DFT results

GGA-PBEsol predicts that Y3Fe2B2N3 [I4/mmm] (spins alternating (101) planes) has an electronic DOS in a window of about ±0.2 eV centered on the Fermi energy of 0.512 states/eV per atom, a highest spin moment of any atom of 0.257 Bohr magnetons and an energy difference E − E(FM start) of 123.7 meV per Fe atom. HSE gives BaCuSO [Pmmm] (-0.75% uniaxial strain parallel to [001]) an electronic DOS in a window of about ±0.2 eV centered on the Fermi energy of 0.200 states/eV per atom, an average Fermi velocity of 7.345 10⁵ m/s, an E$_{strain}$ of 0.185 meV/atom and a σ$_{uniaxial}$ (tensile > 0) of -0.360 GPa. r2SCAN+rVV10 gives IrPd$_3$ [Pm$\bar{3}$m] an electronic DOS in a window of about ±0.2 eV centered on the Fermi energy of 1.262 states/eV per atom. WC gives BaHgCu$_2$P$_2$ [P$\bar{3}$m1] an electronic DOS in a window of about ±0.2 eV centered on the Fermi energy of 0.263 states/eV per atom. GGA-PBEsol predicts that HfV$_2$CrC$_4$ [R3m] has an electronic DOS in a window of about ±0.2 eV centered on the Fermi energy of 0.565 states/eV per atom, an electron spin polarization in an energy window around E$_F$ of 16.35 % and a highest spin moment of any atom of 1.109 Bohr magnetons. OFR2 gives GaAlNBi [P3m1] an electronic DOS in a window of about ±0.2 eV centered on the Fermi energy of 0.278 states/eV per atom. r²SCAN predicts that Pt3HgIn2 [P4/mmm] has an electronic DOS in a window of about ±0.2 eV centered on the Fermi energy of 0.429 states/eV per atom. DFT-LDA predicts that NiGe [C2/m] has an electronic DOS in a window of about ±0.2 eV centered on the Fermi energy of 0.376 states/eV per atom. DFT-LDA predicts that V$_2$MoSi [Ama2] has an electronic DOS in a window of about ±0.2 eV centered on the Fermi energy of 0.788 states/eV per atom. HSE predicts that Cu$_3$AsS$_4$ [P$\bar{4}$3m] (-0.8% (001) biaxial strain) has an electronic DOS in a window of about ±0.2 eV centered on the Fermi energy of 0.099 states/eV per atom. GGA-PBEsol predicts that ordered Hf$_{0.5}$Zr$_{0.5}$Ag$_4$ [C2/m] (+3.6% uniaxial strain parallel to [100]) has an electronic DOS in a window of about ±0.2 eV centered on the Fermi energy of 0.412 states/eV per atom and a σ$_{uniaxial}$ (tensile > 0) of 3.887 GPa. r²SCAN predicts that Mn$_3$FePd$_4$ [P2/m] has an electronic DOS in a window of about ±0.2 eV centered on the Fermi energy of 0.481 states/eV per atom, an electron spin polarization in an energy window around E$_F$ of -51.63 % and a highest spin moment of any atom of 4.056 Bohr magnetons. r2SCAN+D3(BJ) gives KGa$_6$ [Pm$\bar{3}$m] (remark: doubtful) an electronic DOS in a window of about ±0.2 eV centered on the Fermi energy of 0.340 states/eV per atom. r²SCAN gives VNi$_2$Al [P4/mmm] an electronic DOS in a window of about ±0.2 eV centered on the Fermi energy of 0.888 states/eV per atom and an average Fermi velocity of 3.290 10⁵ m/s. HSE predicts that LaSc$_2$ZnN [P4/mmm] has an electronic DOS in a window of about ±0.2 eV centered on the Fermi energy of 0.538 states/eV per atom, a Hill shear modulus of 53.99 GPa, an isotropic Young's modulus in the Voigt–Reuss–Hill (VRH) scheme of 134.5 GPa, an elastic stiffness constant C$_{11}$ of 154.3 GPa, an elastic stiffness constant C$_{12}$ of 79.16 GPa and an elastic stiffness constant C$_{13}$ of 34.00 GPa. GGA-PBEsol gives TaNi$_7$ [P$\bar{6}$m2] an electronic DOS in a window of about ±0.2 eV centered on the Fermi energy of 1.424 states/eV per atom, a Hill shear modulus of 89.53 GPa, an isotropic Young's modulus in the Voigt–Reuss–Hill (VRH) scheme of 238.5 GPa, an elastic stiffness constant C$_{11}$ of 368.4 GPa, an elastic stiffness constant C$_{12}$ of 186.1 GPa and an elastic stiffness constant C$_{13}$ of 150.9 GPa. GGA-PBEsol gives α′-Ag3In [Pm-3m] (-1.2% uniaxial strain along [110]) an electronic DOS in a window of about ±0.2 eV centered on the Fermi energy of 0.286 states/eV per atom, an average Fermi velocity of 12.47 10⁵ m/s, an E$_{strain}$ of 0.853 meV/atom and a σ$_{uniaxial}$ (tensile > 0) of -1.047 GPa. GGA-PBEsol predicts that InAuSb [F$\bar{4}$3m] has an electronic DOS in a window of about ±0.2 eV centered on the Fermi energy of 0.554 states/eV per atom and an average Fermi velocity of 8.035 10⁵ m/s. GGA-PBEsol predicts that Zr$_3$Ti$_3$N [P1] (at 3 GPa) has an electronic DOS in a window of about ±0.2 eV centered on the Fermi energy of 1.082 states/eV per atom. HSE predicts that YNi$_2$Ge$_2$ [I4/mmm] has an electronic DOS in a window of about ±0.2 eV centered on the Fermi energy of 0.435 states/eV per atom. DFT-LDA gives NbF$_4$ [I4/mmm] an electronic DOS in a window of about ±0.2 eV centered on the Fermi energy of 0.665 states/eV per atom, a Hill shear modulus of 47.36 GPa, an isotropic Young's modulus in the Voigt–Reuss–Hill (VRH) scheme of 117.8 GPa, an elastic stiffness constant C$_{11}$ of 391.3 GPa, an elastic stiffness constant C$_{12}$ of 9.23 GPa and an elastic stiffness constant C$_{13}$ of 6.25 GPa. WC predicts that ZnSb$_2$ [P$\bar{3}$m1] (in the CdSb$_2$ lattice) has an electronic DOS in a window of about ±0.2 eV centered on the Fermi energy of 0.440 states/eV per atom and an average Fermi velocity of 8.742 10⁵ m/s. r²SCAN gives TiPtNi2Si4 [Pm] (-3% uniaxial strain along [001]) an electronic DOS in a window of about ±0.2 eV centered on the Fermi energy of 0.505 states/eV per atom, an E$_{strain}$ of 5.286 meV/atom and a σ$_{uniaxial}$ (tensile > 0) of -3.928 GPa. DFT-LDA predicts that LaPd [P6$_3$/mmc] has an electronic DOS in a window of about ±0.2 eV centered on the Fermi energy of 0.690 states/eV per atom and an average Fermi velocity of 4.599 10⁵ m/s. MS2 predicts that K2NiF4-type Sr$_2$RuO$_4$ (at 15 GPa) has an electronic DOS in a window of about ±0.2 eV centered on the Fermi energy of 0.440 states/eV per atom. EV93 gives Ir2Co5 [R-3m] (+1.5% biaxial strain in the (0001) plane) an electronic DOS in a window of about ±0.2 eV centered on the Fermi energy of 1.218 states/eV per atom, an electron spin polarization in an energy window around E$_F$ of -43.57 % and a highest spin moment of any atom of 1.828 Bohr magnetons. WC predicts that La3B2C2N2 [C2/m] (+0.5% biaxial strain in the (100) plane) has an electronic DOS in a window of about ±0.2 eV centered on the Fermi energy of 0.228 states/eV per atom. TM gives Sr$_3$Ir [P6$_3$22] an electronic DOS in a window of about ±0.2 eV centered on the Fermi energy of 0.577 states/eV per atom. WC gives LaFe$_2$Si [P6$_3$/mmc] an electronic DOS in a window of about ±0.2 eV centered on the Fermi energy of 0.729 states/eV per atom, an electron spin polarization in an energy window around E$_F$ of -2.04 % and a highest spin moment of any atom of 1.521 Bohr magnetons. rMS-RPBEl predicts that LaPtAu$_2$ [C2/c] (at 4.5 GPa) has an electronic DOS in a window of about ±0.2 eV centered on the Fermi energy of 0.443 states/eV per atom. r²SCAN gives Sc4BSb2 [I4/mmm] (-3% biaxial strain in the (100) plane) an electronic DOS in a window of about ±0.2 eV centered on the Fermi energy of 0.612 states/eV per atom and a direction-averaged in-plane stress σ$_{ip}$ (positive for tension) of -6.986 GPa. r2SCAN-L gives A15 Ta$_3$Sn (at 8 GPa) an electronic DOS in a window of about ±0.2 eV centered on the Fermi energy of 1.111 states/eV per atom.